hybrid DFT (HSE06) gives Mn3Ag2 [I4/mmm, no. 139] a ΔHf of 0.13 eV per atom.
PET-OMat-S (machine-learned potential) predicts that CuTiNS [R-3m, no. 166] has a ΔHf of -0.85 eV per atom.